Calculated properties

According to rev-vdW-DF2, a 3-atom Sn cluster on β-Si3N4(10-10) with 4.5 NH2 and 4.5 NH per nm² (lowest form found, unreacted with the surface) (remark: the same calculation in r2SCAN+rVV10 missed its lab check; may include a change of the surface itself) has a binding energy per atom against isolated adatoms (positive if bound) of 0.92 eV and an energy to detach one atom as an isolated adatom of 1.23 eV.
According to rev-vdW-DF2, Zn_5/ML-MoTe2 (ML = monolayer) (best structure from the search, no reaction with the substrate) (remark: the same calculation in r2SCAN+rVV10 missed its lab check) has a binding energy per atom against isolated adatoms (positive if bound) of 0.18 eV, an energy to detach one atom as an isolated adatom of 0.31 eV, an energy per atom relative to the bulk metal of 0.77 eV, a binding energy per atom against free atoms (positive if bound) of 0.34 eV and an energy to split into adsorbed clusters of 3 and 2 atoms of 0.37 eV.
According to GGA-PBEsol, a 4-atom Ir cluster on fluorinated α-Al2O3(0001), with 15.3 bridging F per nm² (lowest form found, unreacted with the surface) (remark: the same calculation in r2SCAN+rVV10 missed its lab check) has a binding energy per atom against isolated adatoms (positive if bound) of 4.08 eV, an energy to detach one atom as an isolated adatom of 6.15 eV, an energy per atom relative to the bulk metal of 4.25 eV, a binding energy per atom against free atoms (positive if bound) of 4.13 eV and an energy to split into adsorbed clusters of 2 and 2 atoms of 5.34 eV.
According to r2SCAN+rVV10, ZnO(10-10)-supported Nb_2 (clean surface, wurtzite phase) (best structure from the search, no reaction with the substrate) (remark: this method missed its lab check; rests on an intact structure that is metastable against reacting with the surface) has a binding energy per atom against isolated adatoms (positive if bound) of 1.08 eV, an energy to detach one atom as an isolated adatom of 2.16 eV, an energy per atom relative to the bulk metal of 2.25 eV and a binding energy per atom against free atoms (positive if bound) of 4.51 eV.
At the rev-vdW-DF2 level, Pd 4-mer on clean Si(100) reconstructed p(2×2) with buckled dimers (best structure from the search, no reaction with the substrate) (remark: the same calculation in r2SCAN+rVV10 missed its lab check; an atom lies within the surface; includes the cost of raising sunken adatoms to the surface; the intact adatom is only metastable; rests on an intact structure that is metastable against reacting with the surface; the flat form isn't level) shows a binding energy per atom against isolated adatoms (positive if bound) of 0.20 eV.
According to GGA-PBEsol, Sb_6 on W(110)-(2×1)-O (0.5 ML, threefold hollow sites) (best structure from the search, no reaction with the substrate) (remark: the same calculation in r2SCAN+rVV10 missed its lab check; the flat form isn't level) has a binding energy per atom against isolated adatoms (positive if bound) of -0.26 eV, an energy to detach one atom as an isolated adatom of -0.03 eV, a binding energy per atom against free atoms (positive if bound) of 3.44 eV and an energy to split into adsorbed clusters of 3 and 3 atoms of -1.38 eV.
At the r2SCAN+rVV10 level, In_3 on clean rutile TiO2(110) (best structure from the search, no reaction with the substrate) (remark: this method missed its lab check; depends on the slab's thickness) shows a binding energy per atom against isolated adatoms (positive if bound) of -0.25 eV, an energy to detach one atom as an isolated adatom of -0.40 eV and a binding energy per atom against free atoms (positive if bound) of 2.47 eV.
At the GGA-PBEsol level, Re_6/graphene (best structure from the search, no reaction with the substrate) (remark: the same calculation in r2SCAN+rVV10 missed its lab check) shows a binding energy per atom against isolated adatoms (positive if bound) of 4.56 eV and an energy to detach one atom as an isolated adatom of 6.56 eV.
At the GGA-PBEsol level, a 4-atom Mo cluster on bare monoclinic WO3(001) (lowest form found, unreacted with the surface) (remark: the same calculation in r2SCAN+rVV10 missed its lab check; an atom lies within the surface; rests on an intact structure that is metastable against reacting with the surface) shows a binding energy per atom against isolated adatoms (positive if bound) of -0.38 eV.
At the RPBE level, 5-atom In cluster on the Pt(111) surface (best structure from the search, no reaction with the substrate) (remark: the same calculation in r2SCAN+rVV10 missed its lab check; a larger cell may hold a lower, longer shape) shows a binding energy per atom against isolated adatoms (positive if bound) of -0.17 eV, an energy to detach one atom as an isolated adatom of -0.27 eV, a binding energy per atom against free atoms (positive if bound) of 3.09 eV and an energy to split into adsorbed clusters of 3 and 2 atoms of -0.39 eV.
According to r2SCAN+rVV10, 2-atom Zn cluster on the Ir(111) surface (best structure from the search, no reaction with the substrate) (remark: this method missed its lab check) has a binding energy per atom against isolated adatoms (positive if bound) of 0.02 eV, an energy to detach one atom as an isolated adatom of 0.04 eV, an energy per atom relative to the bulk metal of -0.41 eV and a binding energy per atom against free atoms (positive if bound) of 2.09 eV.
At the RPBE level, a supported Al_4 cluster on bare RuAl(110) (best structure from the search, no reaction with the substrate) (remark: the same calculation in r2SCAN+rVV10 missed its lab check; a larger cell may hold a lower, longer shape) shows a binding energy per atom against isolated adatoms (positive if bound) of -0.02 eV, an energy to detach one atom as an isolated adatom of -0.16 eV, an energy per atom relative to the bulk metal of -0.59 eV, a binding energy per atom against free atoms (positive if bound) of 3.75 eV and an energy to split into adsorbed clusters of 2 and 2 atoms of -0.18 eV.
At the rev-vdW-DF2 level, a supported Zn_2 cluster on bare GaN(10-10) (best structure from the search, no reaction with the substrate) (remark: the same calculation in r2SCAN+rVV10 missed its lab check) shows a binding energy per atom against isolated adatoms (positive if bound) of -0.03 eV, an energy to detach one atom as an isolated adatom of -0.06 eV, an energy per atom relative to the bulk metal of 0.29 eV and a binding energy per atom against free atoms (positive if bound) of 0.81 eV.
At the r2SCAN+rVV10 level, a 1T-HfS2-monolayer-supported Sn2 cluster (best structure from the search, no reaction with the substrate) (remark: this method missed its lab check) shows a binding energy per atom against isolated adatoms (positive if bound) of 0.09 eV, an energy to detach one atom as an isolated adatom of 0.18 eV and a binding energy per atom against free atoms (positive if bound) of 2.08 eV.